Simulation summary

compound; case; theory; change in vacuum level on surface modification, aligned to the potential in the slab interior [eV]
initially bare GaN(10-10), after replacing 2 N by 3 O at 2.0 places per nm²; A = 0.99 nm² per surface cell; r²SCAN+rVV10; 0.94